Simulation summary

gaseous Ag(C2H4), name: (ethylene)silver / binary-encounter-Bethe (BEB) theory on Hartree-Fock orbitals with an ωB97M-V threshold (remark: not checked against measurements; Hartree-Fock's electronic state may differ from DFT's) / total EI cross section (50 eV): 10.1 Å² / total EI cross section (70 eV): 10.6 Å² / total EI cross section (100 eV): 10.3 Å² / total EI cross section (200 eV): 8.33 Å² / total EI cross section (500 eV): 5.05 Å² / total EI cross section (1000 eV): 3.11 Å²
gaseous NbOBr, name: bromooxoniobium / binary-encounter-Bethe (BEB) theory on Hartree-Fock orbitals with an ωB97M-V threshold (remark: not checked against measurements; Hartree-Fock's electronic state may differ from DFT's) / total EI cross section (50 eV): 9.81 Å² / total EI cross section (70 eV): 10.2 Å² / total EI cross section (100 eV): 9.79 Å² / total EI cross section (200 eV): 7.71 Å² / total EI cross section (500 eV): 4.52 Å² / total EI cross section (1000 eV): 2.74 Å²
gaseous InMeBr, name: bromo(methyl)indium / binary-encounter-Bethe (BEB) theory on Hartree-Fock orbitals with an ωB97M-V threshold (remark: not checked against measurements) / total EI cross section (50 eV): 11.1 Å² / total EI cross section (70 eV): 11.3 Å² / total EI cross section (100 eV): 10.8 Å² / total EI cross section (200 eV): 8.43 Å² / total EI cross section (500 eV): 4.97 Å² / total EI cross section (1000 eV): 3.03 Å²
gaseous Zr(O)H, name: hydridooxozirconium / binary-encounter-Bethe (BEB) theory on Hartree-Fock orbitals with an ωB97M-V threshold (remark: not checked against measurements; Hartree-Fock's electronic state may differ from DFT's) / total EI cross section (50 eV): 6.80 Å² / total EI cross section (70 eV): 6.97 Å² / total EI cross section (100 eV): 6.70 Å² / total EI cross section (200 eV): 5.30 Å² / total EI cross section (500 eV): 3.13 Å² / total EI cross section (1000 eV): 1.91 Å²
gaseous Ti(NH2)2, name: diamidotitanium / binary-encounter-Bethe (BEB) theory on Hartree-Fock orbitals with an ωB97M-V threshold (remark: not checked against measurements; Hartree-Fock's electronic state may differ from DFT's) / total EI cross section (50 eV): 9.00 Å² / total EI cross section (70 eV): 9.46 Å² / total EI cross section (100 eV): 9.23 Å² / total EI cross section (200 eV): 7.43 Å² / total EI cross section (500 eV): 4.44 Å² / total EI cross section (1000 eV): 2.71 Å²
gaseous Y(NH2)2, name: diamidoyttrium / binary-encounter-Bethe (BEB) theory on Hartree-Fock orbitals with an ωB97M-V threshold (remark: not checked against measurements; Hartree-Fock's electronic state may differ from DFT's) / total EI cross section (50 eV): 10.5 Å² / total EI cross section (70 eV): 10.7 Å² / total EI cross section (100 eV): 10.1 Å² / total EI cross section (200 eV): 7.84 Å² / total EI cross section (500 eV): 4.55 Å² / total EI cross section (1000 eV): 2.75 Å²
gaseous Mo(acac), name: (acetylacetonato)molybdenum / binary-encounter-Bethe (BEB) theory on Hartree-Fock orbitals with an ωB97M-V threshold (remark: not checked against measurements; Hartree-Fock's electronic state may differ from DFT's; a ground state's spin is unsure) / total EI cross section (50 eV): 17.7 Å² / total EI cross section (70 eV): 18.8 Å² / total EI cross section (100 eV): 18.5 Å² / total EI cross section (200 eV): 15.0 Å² / total EI cross section (500 eV): 8.97 Å² / total EI cross section (1000 eV): 5.49 Å²
gaseous Fe(CO)3(CNMe), name: tricarbonyl(methyl isocyanide)iron / binary-encounter-Bethe (BEB) theory on Hartree-Fock orbitals with an ωB97M-V threshold (remark: not checked against measurements; Hartree-Fock's electronic state may differ from DFT's; a ground state's spin is unsure) / total EI cross section (50 eV): 14.1 Å² / total EI cross section (70 eV): 15.9 Å² / total EI cross section (100 eV): 16.4 Å² / total EI cross section (200 eV): 14.2 Å² / total EI cross section (500 eV): 9.03 Å² / total EI cross section (1000 eV): 5.67 Å²
gaseous LaCl2, name: lanthanum dichloride / binary-encounter-Bethe (BEB) theory on Hartree-Fock orbitals with an ωB97M-V threshold (remark: not checked against measurements; Hartree-Fock's electronic state may differ from DFT's) / total EI cross section (50 eV): 12.3 Å² / total EI cross section (70 eV): 12.4 Å² / total EI cross section (100 eV): 11.6 Å² / total EI cross section (200 eV): 8.75 Å² / total EI cross section (500 eV): 4.93 Å² / total EI cross section (1000 eV): 2.94 Å²
gaseous Mo(C6H6)2, name: bis(benzene)molybdenum / binary-encounter-Bethe (BEB) theory on Hartree-Fock orbitals with an ωB97M-V threshold (remark: not checked against measurements; Hartree-Fock's electronic state may differ from DFT's) / total EI cross section (50 eV): 34.6 Å² / total EI cross section (70 eV): 35.7 Å² / total EI cross section (100 eV): 34.1 Å² / total EI cross section (200 eV): 26.5 Å² / total EI cross section (500 eV): 15.3 Å² / total EI cross section (1000 eV): 9.23 Å²
gaseous TaCl(NH2), name: amidochlorotantalum / binary-encounter-Bethe (BEB) theory on Hartree-Fock orbitals with an ωB97M-V threshold (remark: not checked against measurements; Hartree-Fock's electronic state may differ from DFT's; a ground state's spin is unsure; spin-contaminated) / total EI cross section (50 eV): 10.7 Å² / total EI cross section (70 eV): 11.0 Å² / total EI cross section (100 eV): 10.5 Å² / total EI cross section (200 eV): 8.18 Å² / total EI cross section (500 eV): 4.74 Å² / total EI cross section (1000 eV): 2.86 Å²
gaseous Ir(Me-amd)(CO)2, name: dicarbonyl(N,N'-dimethylacetamidinato)iridium / binary-encounter-Bethe (BEB) theory on Hartree-Fock orbitals with an ωB97M-V threshold (remark: not checked against measurements; Hartree-Fock's electronic state may differ from DFT's) / total EI cross section (50 eV): 22.4 Å² / total EI cross section (70 eV): 24.3 Å² / total EI cross section (100 eV): 24.2 Å² / total EI cross section (200 eV): 19.9 Å² / total EI cross section (500 eV): 12.0 Å² / total EI cross section (1000 eV): 7.39 Å²
gaseous AlCl(NEt2), name: chloro(diethylamido)aluminium / binary-encounter-Bethe (BEB) theory on Hartree-Fock orbitals with an ωB97M-V threshold (remark: not checked against measurements) / total EI cross section (50 eV): 17.9 Å² / total EI cross section (70 eV): 18.8 Å² / total EI cross section (100 eV): 18.1 Å² / total EI cross section (200 eV): 14.1 Å² / total EI cross section (500 eV): 8.17 Å² / total EI cross section (1000 eV): 4.92 Å²
gaseous Re(OH)3, name: trihydroxorhenium / binary-encounter-Bethe (BEB) theory on Hartree-Fock orbitals with an ωB97M-V threshold (remark: not checked against measurements; Hartree-Fock's electronic state may differ from DFT's) / total EI cross section (50 eV): 9.12 Å² / total EI cross section (70 eV): 9.98 Å² / total EI cross section (100 eV): 10.1 Å² / total EI cross section (200 eV): 8.54 Å² / total EI cross section (500 eV): 5.29 Å² / total EI cross section (1000 eV): 3.28 Å²
gaseous Ru(C2H4)(CO), name: carbonyl(ethylene)ruthenium / binary-encounter-Bethe (BEB) theory on Hartree-Fock orbitals with an ωB97M-V threshold (remark: not checked against measurements; Hartree-Fock's electronic state may differ from DFT's; a ground state's spin is unsure) / total EI cross section (50 eV): 14.1 Å² / total EI cross section (70 eV): 14.9 Å² / total EI cross section (100 eV): 14.6 Å² / total EI cross section (200 eV): 11.8 Å² / total EI cross section (500 eV): 7.07 Å² / total EI cross section (1000 eV): 4.32 Å²
gaseous IrCp(NCMe), name: (acetonitrile)(cyclopentadienyl)iridium / binary-encounter-Bethe (BEB) theory on Hartree-Fock orbitals with an ωB97M-V threshold (remark: not checked against measurements; Hartree-Fock's electronic state may differ from DFT's) / total EI cross section (50 eV): 24.4 Å² / total EI cross section (70 eV): 25.4 Å² / total EI cross section (100 eV): 24.5 Å² / total EI cross section (200 eV): 19.4 Å² / total EI cross section (500 eV): 11.3 Å² / total EI cross section (1000 eV): 6.87 Å²
gaseous Sr(C5Me5)2, name: bis(pentamethylcyclopentadienyl)strontium / binary-encounter-Bethe (BEB) theory on Hartree-Fock orbitals with an ωB97M-V threshold (remark: not checked against measurements) / total EI cross section (50 eV): 50.0 Å² / total EI cross section (70 eV): 52.3 Å² / total EI cross section (100 eV): 50.5 Å² / total EI cross section (200 eV): 39.5 Å² / total EI cross section (500 eV): 22.9 Å² / total EI cross section (1000 eV): 13.8 Å²
gaseous TiCl(NH3), name: amminechlorotitanium / binary-encounter-Bethe (BEB) theory on Hartree-Fock orbitals with an ωB97M-V threshold (remark: not checked against measurements; Hartree-Fock's electronic state may differ from DFT's; a ground state's spin is unsure) / total EI cross section (50 eV): 10.7 Å² / total EI cross section (70 eV): 11.0 Å² / total EI cross section (100 eV): 10.5 Å² / total EI cross section (200 eV): 8.22 Å² / total EI cross section (500 eV): 4.81 Å² / total EI cross section (1000 eV): 2.91 Å²
gaseous TaCl2Br, name: bromodichlorotantalum / binary-encounter-Bethe (BEB) theory on Hartree-Fock orbitals with an ωB97M-V threshold (remark: not checked against measurements; Hartree-Fock's electronic state may differ from DFT's; a ground state's spin is unsure) / total EI cross section (50 eV): 13.7 Å² / total EI cross section (70 eV): 14.2 Å² / total EI cross section (100 eV): 13.6 Å² / total EI cross section (200 eV): 10.4 Å² / total EI cross section (500 eV): 5.99 Å² / total EI cross section (1000 eV): 3.60 Å²
gaseous ZnMe(NMe2), name: (dimethylamido)(methyl)zinc / binary-encounter-Bethe (BEB) theory on Hartree-Fock orbitals with an ωB97M-V threshold (remark: not checked against measurements) / total EI cross section (50 eV): 13.0 Å² / total EI cross section (70 eV): 13.9 Å² / total EI cross section (100 eV): 13.7 Å² / total EI cross section (200 eV): 11.2 Å² / total EI cross section (500 eV): 6.86 Å² / total EI cross section (1000 eV): 4.28 Å²
gaseous ZrI, name: zirconium monoiodide / binary-encounter-Bethe (BEB) theory on Hartree-Fock orbitals with an ωB97M-V threshold (remark: not checked against measurements; Hartree-Fock's electronic state may differ from DFT's; a ground state's spin is unsure) / total EI cross section (50 eV): 12.0 Å² / total EI cross section (70 eV): 11.5 Å² / total EI cross section (100 eV): 10.4 Å² / total EI cross section (200 eV): 7.55 Å² / total EI cross section (500 eV): 4.16 Å² / total EI cross section (1000 eV): 2.46 Å²
gaseous ZnMe, name: methylzinc / binary-encounter-Bethe (BEB) theory on Hartree-Fock orbitals with an ωB97M-V threshold (remark: not checked against measurements) / total EI cross section (50 eV): 6.30 Å² / total EI cross section (70 eV): 6.50 Å² / total EI cross section (100 eV): 6.26 Å² / total EI cross section (200 eV): 5.09 Å² / total EI cross section (500 eV): 3.21 Å² / total EI cross section (1000 eV): 2.05 Å²
gaseous SnMe3(NEt2), name: (diethylamido)trimethyltin / binary-encounter-Bethe (BEB) theory on Hartree-Fock orbitals with an ωB97M-V threshold (remark: not checked against measurements) / total EI cross section (50 eV): 24.5 Å² / total EI cross section (70 eV): 25.8 Å² / total EI cross section (100 eV): 25.0 Å² / total EI cross section (200 eV): 19.6 Å² / total EI cross section (500 eV): 11.3 Å² / total EI cross section (1000 eV): 6.83 Å²
gaseous ZrH2Cl, name: chlorodihydridozirconium / binary-encounter-Bethe (BEB) theory on Hartree-Fock orbitals with an ωB97M-V threshold (remark: not checked against measurements; Hartree-Fock's electronic state may differ from DFT's; a structure keeps a stray imaginary mode) / total EI cross section (50 eV): 8.68 Å² / total EI cross section (70 eV): 8.85 Å² / total EI cross section (100 eV): 8.37 Å² / total EI cross section (200 eV): 6.40 Å² / total EI cross section (500 eV): 3.66 Å² / total EI cross section (1000 eV): 2.19 Å²